{"compound": "initially bare amorphous HfO₂ surface at an adsorbed HBr coverage of 10.0 nm⁻²", "system": "reaction HBr(g) → HBr(surface, split or whole), 1.20 nm² slab cell", "method": "r2SCAN+rVV10", "remark": "not checked against measurements; a rebuilt layer, which a real surface needn't reach; one patch of a glass that a learned potential made", "coverage-averaged reaction energy, 0 → this coverage [eV]": -1.16, "average reaction energy from 7.5 per nm² to this coverage [eV]": -0.55}